InGaZnO$_4$ (indium gallium zinc oxide) (#10), substitutional Mg impurity at the Zn site neighboring an interstitial H atom, Ga and Zn ordered in rows, charge +1, atom: Zn with 5 O at 1.93 to 2.26 Å, 2.2 Å from the defect by HSE06 ΔSCF on r2SCAN geometries (remark: such values missed their lab check, which had only other elements) → core-level Zn 2p binding-energy shift (relative to the perfect crystal) 0.71 eV